DFT results

C$_{15}$H$_{10}$F$_2$O (P$\bar{1}$, #2)
functional: HSE06
calculated bandgap: 2.81 eV

CaSnV$_2$O$_8$ (C2/m, #12)
functional: HSE06
calculated bandgap: 4.66 eV

ZrTiGe (P$\bar{6}$2m, #189)
functional: r2SCAN
calculated bandgap: 0.00 eV

SbAsS3 (Pnma)
functional: HSE06
calculated bandgap: 1.90 eV
expt.: SbAsS3 (amorphous): optical gap = 1.87 eV (film, 298 K, indirect allowed Tauc fit, after 532 nm laser illumination, optical transmission)

C$_{20}$H$_{20}$CoN$_6$O$_{10}$ (P$\bar{1}$, #2)
functional: HSE06
calculated bandgap: 2.48 eV

Na$_4$BiIn$_3$O$_8$ (R$\bar{3}$m, #166)
functional: HSE06
calculated bandgap: 2.46 eV

BaSrH4 (P4/mmm)
functional: HSE06
calculated bandgap: 1.70 eV

K$_3$LiZn$_2$H$_8$ (P$\bar{3}$m1, #164)
functional: HSE06
calculated bandgap: 5.13 eV

Mn$_5$Al (C2/m, #12)
functional: r2SCAN
calculated bandgap: 0.00 eV

SrCo(CO$_3$)$_2$ (P$\bar{1}$, #2)
functional: HSE06
calculated bandgap: 4.77 eV

Ag$_8$TiS$_6$ (Pna2$_1$, #33)
functional: HSE06
calculated bandgap: 1.52 eV

orthorhombic AuCrSnS3 (No. 63)
functional: HSE06
calculated bandgap: 0.87 eV